r²SCAN gives the (001) HfGe surface (No. 62) a surface energy γ of 1.34 J m-2. r²SCAN gives the (021) Fe₅Ir surface (No. 65) a surface energy γ of 2.61 J m-2.